Computed values

Q: What does ωB97X-D3(BJ) give for gaseous HfCpF2⁺ (singlet, cation of: (cyclopentadienyl)difluorohafnium)?
A: The zero point energy (ZPE) is 2.416 eV.